Calculated properties

| Formula | System | Theory | Remark | O 1s binding energy (referenced to the vacuum level of the adsorbate-free surface, calibrated to one measured line) [eV] | O 1s relative binding energy (substrate line set to zero) [eV] |
|---|---|---|---|---|---|
| hydroxylated monoclinic HfO2(-111), with 2.3 terminal OH and 2.3 bridging OH per nm² | O atom (in C4H13N2OZr; bonded to H and Zr) of the adsorbed product of the step O-Zr(NMe2)3* + H2O → O-Zr(NMe2)2(OH)* + HNMe2 (earlier: Zr(NMe2)4 binds at O-H and loses NMe2 as HNMe2), coverage 0.76 per nm² | PBEsol ΔSCF on r2SCAN+rVV10 geometries | its lab check passed, but had no case like this; the product may have lower forms | 536.66 | 1.32 |